We ran ωB97M-V//r2SCAN+rVV10 on RuO4 adsorbed on OH-terminated amorphous Al2O3 (7.2 OH nm⁻²) (molecular adsorbate, areal density 0.90 nm⁻²) (remark: not checked against measurements; one small patch, and a learned potential made the glass; the surface is metastable, as it has a lower form) and found that its adsorption energy (negative if bound) is -0.80 eV.
We ran r2SCAN+rVV10 on SiMe3(OEt) adsorbed on dried amorphous SiO2, with strained, exposed Si and 1.4 free OH per nm² (molecular adsorbate, areal density 0.69 nm⁻²) (remark: this method missed its lab check; one small patch, and a learned potential made the glass; the surface is metastable, as it has a lower form) and found that its adsorption energy (negative if bound) is -1.58 eV.
We ran rev-vdW-DF2//r2SCAN+rVV10 on SiHCl3 adsorbed on Si(100)-(2×1), with one Cl on each dimer atom (coverage 0.85 per nm², intact) (remark: not checked against measurements) and found that its adsorption energy (negative if bound) is -0.24 eV.
We ran rev-vdW-DF2//r2SCAN+rVV10 on tBuCOOH adsorbed on amorphous HfO2 with 6.7 OH per nm² (molecular adsorbate, areal density 0.84 nm⁻²) (remark: not checked against measurements; one small patch, and a learned potential made the glass; at best metastable, as a reacted form is lower in r2SCAN+rVV10) and found that its adsorption energy (negative if bound) is -1.35 eV.